Q: What does r²SCAN+D3(BJ)-ATM give for a (11-20) slab of rhombohedral Sr2YSbO6 (No. 148) (thickness t = 11.7 Å)?
A: The ionization potential is 5.9 eV.

Q: What does HSE06 give for a (100) slab of tetragonal Na3CrO4 (No. 121) (thickness t = 7.5 Å)?
A: The ionization potential is 4.2 eV.

Q: What does PBEsol give for a (11-20) slab of rhombohedral CuGeAsS (No. 160) (thickness t = 3.8 Å)?
A: The ionization potential is 5.3 eV.

Q: What does SOGGA give for a 2D form of monoclinic Hf2Ti2SnS10 (No. 12) (2-layer)?
A: The ionization potential is 6.2 eV.

Q: What does AM05 give for a (100) slab of tetragonal Cs2SnBr4I2 (No. 139) (thickness t = 7.9 Å)?
A: The ionization potential is 6.1 eV.

Q: What does HSE06 give for a (11-20) slab of rhombohedral Ga3Al2N2As3 (No. 160) (thickness t = 3.7 Å)?
A: The ionization potential is 6.0 eV.

Q: What does PBEsol give for a (110) slab of cubic HoOH (No. 216) (thickness t = 3.7 Å)?
A: The ionization potential is 4.1 eV.

Task: estimate the HSE06 result for the (010) surface of Mg2CdSe3 (Cc) (12.7 Å film).
Answer: ionization potential 6.7 eV